Computed values

Calculations on MgGa₂SnN₄ (Pmn2₁) (wavelength: 248) with HSE06 with independent particles yield an absorption coefficient at 248 nm on HSE06's bands of 16.09 per μm and an electronic permittivity by independent particles on HSE06's bands of 4.88.